DFT results

| Crystal | System | Method | Remark | Adsorbate binding energy E_b (more negative = stronger binding) [eV] |
|---|---|---|---|---|
| HfCl4 on amorphous HfO2 (6.7 F per nm²) | molecular adsorption, coverage 0.84 nm⁻² | RPA@PBEsol//r2SCAN+rVV10 | not checked against measurements; one small patch, and a learned potential made the glass; the surface is metastable, as it has a lower form; a bond of the surface opens | -1.79 |